Computed values

Formula & Symmetry & Theory & Density [g/cm³] & Energy above competing phases [meV/atom] & Cohesive energy [eV/atom] \\
\hline
lithium calcium orthosilicate (Li$_{2}$CaSiO$_{4}$) & I$\bar{4}$2m & r2SCAN+rVV10 & 3.00 & -26 & 5.66 \\